Calculated properties

Calculations on V7Mo2 in C2/m, no. 12 with PET-OMat-S (machine-learned potential) yield a lowest optical phonon frequency at Γ (imaginary shown as negative) of 74.91 cm⁻¹. Calculations on Tl3SbBr6 in Fm-3m with WC yield a lowest optical phonon frequency at Γ (imaginary shown as negative) of -56.62 cm⁻¹. Calculations on TaWTi2C4 in C2/m with PBEsol yield a lowest optical phonon frequency at Γ (imaginary shown as negative) of 132.6 cm⁻¹. Calculations on BiTl2FeO6 in R3, no. 146 with PBEsol (remark: not the ground state) yield a lowest optical phonon frequency at Γ (imaginary shown as negative) of 72.18 cm⁻¹. With vdW-DF-C09, we obtain for In4SnSb2Se in I-42m a lowest optical phonon frequency at Γ (imaginary shown as negative) of 29.00 cm⁻¹. Calculations on TiNbSi2As2 in P4mm, no. 99 with PBEsol yield a lowest optical phonon frequency at Γ (imaginary shown as negative) of 124.1 cm⁻¹. With SevenNet-l3i5+D3(BJ) (machine-learned potential), we obtain for Nb3TeBr7 in P3m1, no. 156 a lowest optical phonon frequency at Γ (imaginary shown as negative) of 59.16 cm⁻¹. With PBEsol, we obtain for Y2CuAl in P4/mmm a lowest optical phonon frequency at Γ (imaginary shown as negative) of 110.3 cm⁻¹. Calculations on TiZr2C2 in Immm, no. 71 with SevenNet-0 (machine-learned potential) yield a lowest optical phonon frequency at Γ (imaginary shown as negative) of 160.6 cm⁻¹. Calculations on Pb4GeSi7 in P3m1 with PET-OMat-S (machine-learned potential) yield a lowest optical phonon frequency at Γ (imaginary shown as negative) of 11.62 cm⁻¹. Calculations on LaAgGe2Al in I-4m2, no. 119 with PBEsol yield a lowest optical phonon frequency at Γ (imaginary shown as negative) of 49.39 cm⁻¹. Calculations on Zr6ZnBi2 in P-62m, no. 189 with HSE06 yield a lowest optical phonon frequency at Γ (imaginary shown as negative) of 86.36 cm⁻¹. With PET-OMat-S (machine-learned potential), we obtain for MnRu2In3 in P4/mmm, no. 123 a lowest optical phonon frequency at Γ (imaginary shown as negative) of 72.90 cm⁻¹. With SevenNet-0 (machine-learned potential), we obtain for Pb4Sn3S7 in R3m a lowest optical phonon frequency at Γ (imaginary shown as negative) of -80.29 cm⁻¹. Calculations on WCo2Ni in I-4m2, no. 119 with EAM (force field) yield a lowest optical phonon frequency at Γ (imaginary shown as negative) of 123.3 cm⁻¹. With PET-OMat-S (machine-learned potential), we obtain for TaRuCo in P6_3/mmc, no. 194 a lowest optical phonon frequency at Γ (imaginary shown as negative) of 82.24 cm⁻¹.